Within DFT-r2SCAN, Pd5Pt7Al4 (Amm2, No. 38) is found to have a reflectance R at λ = 589 nm of 60.66 %, an optical constant n at 589 nm of 3.567, an optical constant n at 193 nm of 1.661 and an imaginary refractive index (193 nm) of 1.689. A tin atom occupying a zinc lattice site in perovskite ZnGeO3 (Pnma, No. 62) (1 in 8) was studied in MACE-MPA-0 (machine-learned potential), where its substitution energy E_sub equals 0.85 eV. BaScAuTe3 (P21/m, No. 11) was studied in DFT-PBEsol, where its formation energy per atom equals -1.13 eV atom⁻¹. Within rVV10, a chlorine atom occupying a selenium lattice site (site 6 of 6) in TaW3Se6Te2 (P3m1, No. 156) (1 in 18) (remark: doubtful) is found to have a near-Fermi-level density of states (DOS, window half-width ≈ 0.4 eV) of 0.421 states/eV per atom. Within optPBE-vdW, Ga3B2NP4(11-20) surface (R3m, No. 160) (6.9 Å film) is found to have a CBM depth below vacuum of 4.51 eV. Within DFT-HSE06, the (010) surface of InGa4PAs4 (Imm2) (4.0 Å film) is found to have an E_vac − E_VBM of 5.48 eV. Within PET-OMat-S (machine-learned potential), ordered WRu3Si0.5Ge1.5 (I4mm, No. 107) is found to have an atomic volume of 14.0 A^3/atom. Within DFT-r2SCAN, BaAu3Ga2 (P6/mmm, No. 191) is found to have an a-axis length of 6.177 angstrom and a lattice parameter c of 3.952 angstrom. Au8Sn(0 0 1) surface (I4/mmm, No. 139) (8.2 Å film) was studied in HSE12 (remark: doubtful), where its near-Fermi-level density of states (DOS, window half-width ≈ 0.2 eV) equals 0.169 states/eV per atom. Within DFT-HSE06, a cobalt atom occupying a platinum lattice site in PdPtGe (I-4m2, No. 119) (25% Co) is found to have a near-Fermi-level density of states (DOS, window half-width ≈ 0.4 eV) of 0.290 states/eV per atom. S substituting for Br (3-fold site) in NaIBr3 (P-1) (1 in 18) was studied in DFT-PBEsol, where its a-axis length equals 6.077 angstrom, its b lattice parameter equals 7.173 angstrom, its lattice parameter c equals 8.604 angstrom, its mean separation between the doped site and its nearest neighbour (NN) equals 2.376 angstrom and its volume change per atom equals -2.022 %. Within DFT-r2SCAN, CaZrV2O8 (I-4m2, No. 119) is found to have an atomic volume of 12.6 A^3/atom.